Computed values

Compound, Space group, Theory, Result
La3Mg2In4, No. 12, DFT-r2SCAN, imaginary part of the interband dielectric function at 3 eV 11; imaginary part of the interband dielectric function at 5 eV 6.2
Cu6TiNbTe8, P-4m2, r²SCAN+rVV10, imaginary part of the interband dielectric function at 0.5 eV 2.6; imaginary part of the interband dielectric function at 0.75 eV 0.91; imaginary part of the interband dielectric function at 1 eV 0.93; imaginary part of the interband dielectric function at 1.25 eV 1.6; imaginary part of the interband dielectric function at 1.5 eV 1.4; imaginary part of the interband dielectric function at 2 eV 9.4
LaMnRuSi2, No. 119, DFT-r2SCAN, imaginary part of the interband dielectric function at 0.5 eV 14; imaginary part of the interband dielectric function at 0.75 eV 19; imaginary part of the interband dielectric function at 1 eV 29; imaginary part of the interband dielectric function at 1.25 eV 25; imaginary part of the interband dielectric function at 1.5 eV 22; imaginary part of the interband dielectric function at 2 eV 19
ThIr, Cmcm, DFT-r2SCAN, imaginary part of the interband dielectric function at 3 eV 18; imaginary part of the interband dielectric function at 5 eV 12